Calculated properties

| Compound | Case | Functional | Remark | ⁶⁷Zn C_Q [MHz] |
|---|---|---|---|---|
| a-InZnO (In:Zn = 1:5) | Zn atom (bonded to 4 O at 1.90 to 2.02 Å), defect-free, quenched sample 6 | HSE06 on r2SCAN geometries | such values missed their lab check; a learned potential made the glass | 20.2 |
| amorphous indium gallium zinc oxide with an atomic ratio of In:Ga:Zn = 1:3:6 | Zn atom (bonded to 4 O at 1.95 to 2.04 Å), defect-free, quenched sample 6 | HSE06 on r2SCAN geometries | such values missed their lab check; a learned potential made the glass | 19.3 |